Cu(111) (clean surface), reaction [C6H6N]* + AlCl3 → Cl* + [C6H6N]AlCl2 at a full inhibitor layer of aniline (bound by aniline → C6H6N* + ½ H2; 5.4 per nm²), less one molecule per cell,, 1.48 nm² slab cell, gas phase at 10 Pa by transition-state theory on optB88-vdW//r2SCAN+rVV10 (remark: not checked against measurements; a lower path may exist; with estimated vibrations) → log10 of net reaction events per site per second at 150 °C, disregarding competing reactions -1.9, log10 of net reaction events per site per second at 250 °C, disregarding competing reactions -1.3, log10 of net reaction events per site per second at 350 °C, disregarding competing reactions -1.0
a-HfO2 (6.7 OH/nm²), reaction OH* + toluidine → C7H8N* + H2O (toluidine = p-toluidine), 1.19 nm² slab cell, gas phase at 10 Pa by transition-state theory on HSE06-D3(BJ)//r2SCAN+rVV10 (remark: r2SCAN+rVV10 missed its lab check on sticking probabilities; one patch of a glass that a learned potential made) → log10 of net reaction events per site per second at 150 °C, disregarding competing reactions -5.1, log10 of net reaction events per site per second at 250 °C, disregarding competing reactions -1.0, log10 of net reaction events per site per second at 350 °C, disregarding competing reactions 0.2, log10 of net reaction events per site per second at 450 °C, disregarding competing reactions 0.5